First-principles data

Compound & Symmetry & Case & Method & Remark & Result \\
\hline
BaMn2(PO4)2 & #148 & - & r2SCAN+U and HSE06 & - & low-frequency dielectric constant 10 \\
Ba2InIrO6 & C2/m & - & PBEsol+U & has imaginary modes; without LO-TO splitting & highest-frequency Γ mode without LO–TO splitting 760 cm-1 \\
ordered Hg0.5Cd0.5Se & #8 & - & HSE06 + spin-orbit coupling & - & smallest principal value of intrinsic σ/τ at room temperature 3.4e-05 ×10¹⁸ per Ω m s; smallest principal value of intrinsic σ/τ at 600 K 0.018 ×10¹⁸ per Ω m s; smallest principal value of intrinsic σ/τ at 900 K 0.19 ×10¹⁸ per Ω m s \\
Tl3VSe4 & I-43m & holes & r2SCAN + spin-orbit coupling & - & absolute Seebeck coefficient S(T = 900 K) at doping level N = 1e+18 cm⁻³ 814 uV/K; absolute Seebeck coefficient S(T = 900 K) at doping level N = 1e+19 cm⁻³ 617 uV/K; absolute Seebeck coefficient S(T = 900 K) at doping level N = 1e+20 cm⁻³ 418 uV/K; absolute Seebeck coefficient S(T = 900 K) at doping level N = 1e+21 cm⁻³ 221 uV/K \\